Simulation summary

Formula & Space group & System & Theory & Remark & Result \\
\hline
hexagonal HfTiPd4Al2(11-20) slab & No. 187 & 4.2 Å film & r²SCAN+D3(BJ) & - & density of states N(E) averaged over approximately E_F ± 0.2 eV 0.888 states/eV per atom \\
hexagonal MoNi2(10-11) slab & No. 191 & 10.2 Å film & GAM & - & density of states N(E) averaged over approximately E_F ± 0.2 eV 1.040 states/eV per atom \\
SrRhSn & P4/nmm & - & HSEsol & - & density of states N(E) averaged over approximately E_F ± 0.2 eV 0.503 states/eV per atom \\
orthorhombic GeSiC2(100) slab & No. 40 & 13.2 Å film & HSE06 & - & density of states N(E) averaged over approximately E_F ± 0.2 eV 0.168 states/eV per atom \\
monoclinic Mn2Zn5(001) slab & No. 15 & 10.2 Å film & PBEsol & not the ground state & density of states N(E) averaged over approximately E_F ± 0.2 eV 0.588 states/eV per atom; spin polarisation in the vicinity of the Fermi level -33.91 %; highest spin magnetic moment among all atomic sites 3.627 μ_B \\
RhNiCu2 & C2/m & - & BLYP & - & density of states N(E) averaged over approximately E_F ± 0.2 eV 1.211 states/eV per atom; average Fermi velocity 2.730 10⁵ m/s \\
AgIn2Sn2 & I4mm & - & vdW-DF3-opt2 & - & density of states N(E) averaged over approximately E_F ± 0.2 eV 0.451 states/eV per atom \\
hexagonal V4AuC2S(11-20) slab & No. 187 & 7.5 Å film & HISS & - & density of states N(E) averaged over approximately E_F ± 0.2 eV 0.308 states/eV per atom \\
orthorhombic ZrAgAl(001) slab & No. 63 & 10.8 Å film & PBEsol & - & density of states N(E) averaged over approximately E_F ± 0.2 eV 0.693 states/eV per atom \\
tetragonal HfRh2Al5(100) slab & No. 139 & 6.1 Å film & HSE06 & - & density of states N(E) averaged over approximately E_F ± 0.2 eV 0.484 states/eV per atom \\
Rh2Ni3 & Immm & - & HSE06 & - & density of states N(E) averaged over approximately E_F ± 0.2 eV 0.427 states/eV per atom; spin polarisation in the vicinity of the Fermi level -53.32 %; highest spin magnetic moment among all atomic sites 1.097 μ_B \\
Sc3Ru2Ir & - & film with its surfaces parallel to the (10-10) planes, about 8 Å thick ({211} on the underlying cubic axes) & r2SCAN & - & density of states N(E) averaged over approximately E_F ± 0.2 eV 0.567 states/eV per atom \\